Calculated properties

[hybrid DFT (HSE06)] CuZn3InS5 (copper zinc indium sulfide) (P1), S vacancy, Wyckoff position 1a (0.37, 0.2, 0.4) (remark: further charges may be stable): (0/2+) transition level above the valence band = 1.01 eV, (0/2+) transition level below the conduction band = 1.16 eV
[DFT (r2SCAN)] Mg2MoB6 (magnesium molybdenum boride) (P6/mmm), (10-10) surface, terminated by MgB2 over MoB2: vacuum work function = 4.22 eV
[hybrid DFT (HSE06)] InSbSe (Cm), Cl-for-Se substitution, Wyckoff position 2a (0.89, 0, 0.22): (-/+) transition level above the valence band = 1.35 eV, (-/+) transition level below the conduction band = 0.16 eV
[DFT (r2SCAN)] beta-WP2, (021) surface, terminated by P over P and W: mean specific surface energy = 1.74 J/m2, azimuthally averaged mean surface stress (tensile > 0) = 4.8 N/m
[DFT (r2SCAN)] Ba3Ir(CN)3 (P6_3/m), (0001) surface, terminated by Ba3Ir(CN)3 over Ba3Ir(CN)3: E_surf = 0.60 J/m2
[hybrid DFT (HSE06)] ordered Mg0.2Hg0.4Cd0.4Se (I-4m2), (100) surface, terminated by MgHg2Cd2Se5 over MgHg2Cd2Se5, from the bulk band edges: E_vac − E_VBM = 6.03 eV
[DFT (r2SCAN)] Ba3Mn2IrO9 (barium manganese iridium oxide) (R-3m), (10-11) surface, terminated by a half layer of BaO over Ba: on-site magnetic moment μ of the outermost Ir atoms = 0.58 μB
[hybrid DFT (HSE06)] diamond cubic Si, complex of a Te substitutional and a Cl interstitial defect: total magnetic moment in charge state +1 = 0 μB
[r²SCAN+rVV10] BiSnBS4 (P2_1), (10-1) surface, terminated by SnS over 2 S, from the bulk band edges: E_vac − E_VBM = 5.31 eV
[r²SCAN with HSE06 band edges] RbNdMo2O8 (Pbcn), Mg on Nd's site: N_unpaired (excluding 4f, q = +1) = 0.00, N_unpaired (excluding 4f, q = 0) = 1, N_unpaired (excluding 4f, q = -1) = 0.00
[r²SCAN with HSE06 band edges] double perovskite Ba2YSbO6 (Fm-3m), F on O's site, in the growth that favours it most: formation energy ΔEf with the Fermi level at the center of the bandgap = 0.87 eV
[DFT (r2SCAN)] LiScS2 (R-3m), (10-11) surface, ending in half a plane of Li over S, from the bulk band edges: electron affinity (EA) = 3.83 eV
[DD-RSH-CAM] Sr3(BO3)P (P6_3/mmc), Li-for-Sr substitution, crystallographic site 4f, x/a = 1/3, y/b = 2/3, z/c = 0.6 (remark: further charges may be stable): acceptor ionization energy (-/0) = 0.90 eV, (-/0) acceptor level below the conduction band = 2.67 eV
[DD-RSH-CAM] B2AsP (P-4m2), Be-for-B substitution: acceptor ionization energy (-/0) = 0.06 eV, (-/0) acceptor level below the conduction band = 1.73 eV
[DFT (r2SCAN)] Nb-Au compound NbAu (Cmme), (110) surface, terminated by a half layer of NbAu over NbAu: E_surf = 1.79 J/m2
[DFT (r2SCAN)] Ti4N (titanium nitride) (Cmmm), (100) surface, terminated by Ti over Ti2N: E_surf = 2.57 J/m2